DFT results

1. ordered HfSe<sub>0.25</sub>S<sub>0.75</sub>Te (Cm, #8): LDA (remark: doubtful: it includes the strain energy of another functional's geometry) energy of mixing ΔE<sub>mix</sub> (reference states: HfSTe and HfSeTe, both in space group P2/m) 1.504 meV per atom
2. Hf2SeSTe2 (C2/m): r2SCAN+D3(BJ) energy of mixing ΔE<sub>mix</sub> (reference states: HfSTe and HfSeTe, both in space group P2/m) 2.618 meV per atom